DFT results

single Ti impurity atom in glassy SiOₓ with x = 1.5, charge +1, Fermi level at mid-gap, mean over cells' lowest sites | HSE06 on r2SCAN geometries (remark: not checked against measurements; the glass is a bond-switching model; charge or spin leaves the guest in some cells; the glass settled further in some cells) | solution energy relative to an isolated Ti atom -2.59 eV